Task: estimate the hybrid DFT (HSE06) result for a Ga–vacancy defect pair (GaAl–VAl) in wurtzite aluminium nitride (P6$_{3}$mc) (charge 0, spin 3/2, about Cs symmetry, nucleus: Al with 4 N at 1.87 to 1.89 Å, 1.88 Å from the atom with the most spin, mean of 2 alike).
Answer: quadrupole coupling constant C$_{Q}$(²⁷Al) 3.00 MHz, asymmetry parameter η 0.88, atomic spin population (Voronoi partitioning) 0.003 electrons, l = 0 projected spin population in the atom's PAW sphere -0.002 electrons, spin-up minus spin-down p occupation in the atom's PAW sphere -0.003 electrons and d-orbital spin population in the atom's PAW sphere 0.004 electrons

Task: estimate the r²SCAN on HSE06 geometries result for N on O's site next to a vacancy of Al in theta-Al2O3 (C2/m) (charge +3, spin 1/2, on the Al site with 4 O at a mean 1.77 Å and the O site with 3 Al at a mean 1.83 Å, about Cs symmetry, nucleus: Al with 6 O at 1.82 to 2.17 Å, 3.08 Å from the atom with the most spin).
Answer: quadrupole coupling constant C$_{Q}$(²⁷Al) 4.47 MHz and atomic spin population (Voronoi partitioning) 0.003 electrons